Computed values

| crystal | symmetry | case | method | remark | result |
|---|---|---|---|---|---|
| SrMnCoAs2 | I-4m2 | Fe substituting for Mn, 1 in 5 | PBEsol | doubtful | cell parameter a 3.891 Å; cell parameter along the c axis 11.74 Å; mean dopant–neighbour distance over the 4 closest atoms 2.298 Å; per-atom volume change ΔV/V_0 -0.234 % |
| Ta₂TiVO₈ | No. 8 | - | LDA | - | average distance between Ta and its 6 nearest neighbours 1.987 Å |